Simulation summary

When FeB-type manganese monoboride in Pnma (transition: Curie) is calculated with PBE linear response, mean field, the mean-field Curie temperature from linear-response theory is 1199 K.
We ran r2SCAN linear response, mean field on CuMnSe2 in Pna21 (transition: Curie) and found that its mean-field Curie temperature from linear-response theory is 521 K.
We ran r2SCAN linear response on tetragonal HgFe₂Se₄ in I4̄ (transition: Curie) and found that its mean-field Curie temperature from linear-response theory is 1266 K, its linear-response Curie–Weiss temperature Θ_CW is -1246 K and its magnon bandwidth from linear-response theory is 170 meV.
When Fe₂AlB₂ MAB phase (transition: Curie) is calculated with PBE linear response, mean field, the mean-field Curie temperature from linear-response theory is 703 K.
When orthorhombic MnFeBeB in Pmc2₁ (transition: Curie) is calculated with PBE linear response, mean field, the mean-field Curie temperature from linear-response theory is 1642 K.
We ran PBE+U linear response, mean field on tetragonal TaVO₄ in I4₁md (transition: Curie) and found that its mean-field Curie temperature from linear-response theory is 122 K.
We ran PBE linear response, mean field on cubic Co₇Al in Im3̄m (transition: Curie) and found that its mean-field Curie temperature from linear-response theory is 1631 K.
When tetragonal VMnNi₂Sb₂ in P4̄m2 (transition: Curie) is calculated with PBE linear response, mean field, the mean-field Curie temperature from linear-response theory is 784 K.
When TiMnIr2 in Fm-3m (transition: Curie) is calculated with r2SCAN linear response, mean field, the mean-field Curie temperature from linear-response theory is 419 K.
We ran PBE+U linear response, mean field on ilmenite-type NiMnO₃ in R3̄ (transition: Curie) and found that its mean-field Curie temperature from linear-response theory is 274 K.
When cubic Co₈N in Fm3̄m (transition: Curie) is calculated with r2SCAN linear response, mean field, the mean-field Curie temperature from linear-response theory is 1932 K.
When rhombohedral Ni₃OsO₆ in R3 (transition: Curie) is calculated with r2SCAN linear response, mean field, the mean-field Curie temperature from linear-response theory is 684 K.
When monoclinic Co₄Fe₅Ge₃O₁₆ in C2 (transition: Curie) is calculated with r2SCAN linear response, the mean-field Curie temperature from linear-response theory is 901 K, the linear-response Curie–Weiss temperature Θ_CW is 39 K and the magnon bandwidth from linear-response theory is 206 meV.
We ran r2SCAN linear response, mean field on tetragonal CoOsTaO₆ in P4₂nm (transition: Curie) and found that its mean-field Curie temperature from linear-response theory is 475 K.
We ran r2SCAN linear response on cubic NaSrFe₂O₆ in Fm3̄m (transition: Curie) and found that its mean-field Curie temperature from linear-response theory is 951 K, its linear-response Curie–Weiss temperature Θ_CW is 951 K and its magnon bandwidth from linear-response theory is 245 meV.
We ran PBE linear response, mean field on tetragonal Mn₂Co₄SnSb in P4/mmm (transition: Curie) and found that its mean-field Curie temperature from linear-response theory is 1295 K.